{"formula": "aqueous reaction HF + Si(OH)3(Si(OH)3) → SiH(OH)3 + SiF(OH)3", "case": "1 molar in pure water, molecules treated as undissociated, explicit solvent omitted", "xc": "r2SCAN-D4/SMD//B3LYP-D4", "remark": "checked against only a few measurements; the continuum hydrates HF too weakly", "Gibbs free energy change for the reaction at 25 °C [kJ mol⁻¹]": -174.2}
{"formula": "Si", "case": "N–S complex (N(i)–S(Si)), most favourable atomic arrangement for each defect charge", "xc": "HSE06", "minimum principal component of the elastic dipole tensor, charge state +1, Fermi level at the valence band maximum (positive for expansion) [eV]": -1.1, "intermediate principal double-force moment of the defect (elastic dipole, positive = expansive), charge +1, Fermi level at the top of the valence band [eV]": 1.2, "P_max(q = +1, E_F = E_VBM), largest eigenvalue of the elastic dipole tensor (positive = expansion) [eV]": 19.1}